ScErS3 (space group Pnma, #62) (600 K) was studied in r²SCAN, where its cubic anharmonic force as a percentage of the harmonic force at classical thermal displacements equals 23, its percentage share of four-phonon interactions in the scattering of heat-conducting phonons equals 23 and its percentage of κ_lat carried by phonon coherences equals 34.

InSr3P3 (space group Pnma, #62) (300 K) was studied in r2SCAN+rVV10, where its cubic anharmonic force as a percentage of the harmonic force at classical thermal displacements equals 19, its percentage share of four-phonon interactions in the scattering of heat-conducting phonons equals 7 and its percentage of κ_lat carried by phonon coherences equals 9.

Within r²SCAN, SnSrBa (space group Pnma, #62) (300 K) is found to have a cubic anharmonic force as a percentage of the harmonic force at classical thermal displacements of 20, a percentage share of four-phonon interactions in the scattering of heat-conducting phonons of 11 and a percentage of κ_lat carried by phonon coherences of 9.

Within r²SCAN, K2GeI6O18 (space group R-3, #148) (300 K) is found to have a cubic anharmonic force as a percentage of the harmonic force at classical thermal displacements of 16, a percentage share of four-phonon interactions in the scattering of heat-conducting phonons of 7 and a percentage of κ_lat carried by phonon coherences of 23.

Within r²SCAN, RhPdAgO4 (space group Imma, #74) (300 K) is found to have a cubic anharmonic force as a percentage of the harmonic force at classical thermal displacements of 14, a percentage share of four-phonon interactions in the scattering of heat-conducting phonons of 6 and a percentage of κ_lat carried by phonon coherences of 5.

Ni19Ge12 (space group C2, #5) (300 K) was studied in r²SCAN, where its cubic anharmonic force as a percentage of the harmonic force at classical thermal displacements equals 20, its percentage share of four-phonon interactions in the scattering of heat-conducting phonons equals 13 and its percentage of κ_lat carried by phonon coherences equals 48.

Ti3Ca2O8 (space group C2/m, #12) (300 K) was studied in r²SCAN, where its cubic anharmonic force as a percentage of the harmonic force at classical thermal displacements equals 14, its percentage share of four-phonon interactions in the scattering of heat-conducting phonons equals 19 and its percentage of κ_lat carried by phonon coherences equals 25.

NiMgGeO4 (space group Imma, #74) (300 K) was studied in r2SCAN+U, where its cubic anharmonic force as a percentage of the harmonic force at classical thermal displacements equals 16, its percentage share of four-phonon interactions in the scattering of heat-conducting phonons equals 3 and its percentage of κ_lat carried by phonon coherences equals 2.

Within r²SCAN, Sr3ScB3O9 (space group R-3, #148) (300 K) is found to have a cubic anharmonic force as a percentage of the harmonic force at classical thermal displacements of 13, a percentage share of four-phonon interactions in the scattering of heat-conducting phonons of 9 and a percentage of κ_lat carried by phonon coherences of 23.

Within r²SCAN, Ir2ZnSe4 (space group Fd-3m, #227) (600 K) is found to have a cubic anharmonic force as a percentage of the harmonic force at classical thermal displacements of 20, a percentage share of four-phonon interactions in the scattering of heat-conducting phonons of 8 and a percentage of κ_lat carried by phonon coherences of 2.

Within r2SCAN+U, MgMnO3 (space group R-3) (at 600 K) is found to have a cubic anharmonic force as a percentage of the harmonic force at classical thermal displacements of 18, a percentage share of four-phonon interactions in the scattering of heat-conducting phonons of 8 and a percentage of κ_lat carried by phonon coherences of 6.

Within r²SCAN, CuMg2AlSe4 (space group I-42m) (at 300 K) is found to have a cubic anharmonic force as a percentage of the harmonic force at classical thermal displacements of 21, a percentage share of four-phonon interactions in the scattering of heat-conducting phonons of 17 and a percentage of κ_lat carried by phonon coherences of 2.

strontium gallate (space group P2_1/c, #14) (600 K) was studied in r²SCAN, where its cubic anharmonic force as a percentage of the harmonic force at classical thermal displacements equals 24, its percentage share of four-phonon interactions in the scattering of heat-conducting phonons equals 28 and its percentage of κ_lat carried by phonon coherences equals 60.

Within r²SCAN, PtRb2C2 (space group P-3m1, #164) (600 K) is found to have a cubic anharmonic force as a percentage of the harmonic force at classical thermal displacements of 25, a percentage share of four-phonon interactions in the scattering of heat-conducting phonons of 30 and a percentage of κ_lat carried by phonon coherences of 7.

Within r²SCAN, MgAgPO4 (space group I-4, #82) (300 K) is found to have a cubic anharmonic force as a percentage of the harmonic force at classical thermal displacements of 14, a percentage share of four-phonon interactions in the scattering of heat-conducting phonons of 25 and a percentage of κ_lat carried by phonon coherences of 13.

Within r2SCAN+U, ULi7O6 (space group R3, #146) (300 K) is found to have a cubic anharmonic force as a percentage of the harmonic force at classical thermal displacements of 16, a percentage share of four-phonon interactions in the scattering of heat-conducting phonons of 5 and a percentage of κ_lat carried by phonon coherences of 16.

Ca2CuZn2P3 (space group P63/mmc) (at 300 K) was studied in r²SCAN, where its cubic anharmonic force as a percentage of the harmonic force at classical thermal displacements equals 22, its percentage share of four-phonon interactions in the scattering of heat-conducting phonons equals 6 and its percentage of κ_lat carried by phonon coherences equals 3.

Within r²SCAN, tetragonal germanium dioxide (300 K) is found to have a cubic anharmonic force as a percentage of the harmonic force at classical thermal displacements of 11, a percentage share of four-phonon interactions in the scattering of heat-conducting phonons of 3 and a percentage of κ_lat carried by phonon coherences of 1.

ZnSb2O4 (space group P42/mbc) (at 300 K) was studied in r²SCAN, where its cubic anharmonic force as a percentage of the harmonic force at classical thermal displacements equals 16, its percentage share of four-phonon interactions in the scattering of heat-conducting phonons equals 24 and its percentage of κ_lat carried by phonon coherences equals 18.

Within r²SCAN, beta-sodium gallate (600 K) is found to have a cubic anharmonic force as a percentage of the harmonic force at classical thermal displacements of 27, a percentage share of four-phonon interactions in the scattering of heat-conducting phonons of 14 and a percentage of κ_lat carried by phonon coherences of 14.

ordered inverse spinel MnMg2O4 (300 K) was studied in r2SCAN+U, where its cubic anharmonic force as a percentage of the harmonic force at classical thermal displacements equals 14, its percentage share of four-phonon interactions in the scattering of heat-conducting phonons equals 2 and its percentage of κ_lat carried by phonon coherences equals 2.

NbBaSbO6 (space group P-31c, #163) (600 K) was studied in r²SCAN, where its cubic anharmonic force as a percentage of the harmonic force at classical thermal displacements equals 20, its percentage share of four-phonon interactions in the scattering of heat-conducting phonons equals 13 and its percentage of κ_lat carried by phonon coherences equals 21.

AuCuS (space group Cmcm, #63) (300 K) was studied in r²SCAN, where its cubic anharmonic force as a percentage of the harmonic force at classical thermal displacements equals 23, its percentage share of four-phonon interactions in the scattering of heat-conducting phonons equals 21 and its percentage of κ_lat carried by phonon coherences equals 3.

Within r²SCAN, AgScV2O7 (space group C2) (at 300 K) is found to have a cubic anharmonic force as a percentage of the harmonic force at classical thermal displacements of 16, a percentage share of four-phonon interactions in the scattering of heat-conducting phonons of 23 and a percentage of κ_lat carried by phonon coherences of 33.

Within r²SCAN, bcc Fe (space group Im-3m) (at 600 K) is found to have a cubic anharmonic force as a percentage of the harmonic force at classical thermal displacements of 17, a percentage share of four-phonon interactions in the scattering of heat-conducting phonons of 29 and a percentage of κ_lat carried by phonon coherences of 0.00.

NiFeTeO6 (space group P42nm) (at 600 K) was studied in r2SCAN+U, where its cubic anharmonic force as a percentage of the harmonic force at classical thermal displacements equals 22, its percentage share of four-phonon interactions in the scattering of heat-conducting phonons equals 6 and its percentage of κ_lat carried by phonon coherences equals 9.

Within r²SCAN, NaSr3Gd(PO4)3F (space group P-3) (at 600 K) is found to have a cubic anharmonic force as a percentage of the harmonic force at classical thermal displacements of 19, a percentage share of four-phonon interactions in the scattering of heat-conducting phonons of 21 and a percentage of κ_lat carried by phonon coherences of 56.

guyanaite (chromium oxyhydroxide) (space group Pmn2_1, #31) (600 K) was studied in r2SCAN+U, where its cubic anharmonic force as a percentage of the harmonic force at classical thermal displacements equals 21, its percentage share of four-phonon interactions in the scattering of heat-conducting phonons equals 9 and its percentage of κ_lat carried by phonon coherences equals 1.

Within r²SCAN, Ti4ON3 (space group Pm-3m, #221) (300 K) is found to have a cubic anharmonic force as a percentage of the harmonic force at classical thermal displacements of 14, a percentage share of four-phonon interactions in the scattering of heat-conducting phonons of 30 and a percentage of κ_lat carried by phonon coherences of 1.

Within r²SCAN, MnLa2BaS5 (space group I4/mcm, #140) (300 K) is found to have a cubic anharmonic force as a percentage of the harmonic force at classical thermal displacements of 18, a percentage share of four-phonon interactions in the scattering of heat-conducting phonons of 10 and a percentage of κ_lat carried by phonon coherences of 19.

Within r2SCAN+U, Fe3Ge2O8 (space group P2_1/c, #14) (300 K) is found to have a cubic anharmonic force as a percentage of the harmonic force at classical thermal displacements of 16, a percentage share of four-phonon interactions in the scattering of heat-conducting phonons of 3 and a percentage of κ_lat carried by phonon coherences of 9.

Within r²SCAN, NpAgKS3 (space group Cmcm, #63) (300 K) is found to have a cubic anharmonic force as a percentage of the harmonic force at classical thermal displacements of 22, a percentage share of four-phonon interactions in the scattering of heat-conducting phonons of 21 and a percentage of κ_lat carried by phonon coherences of 6.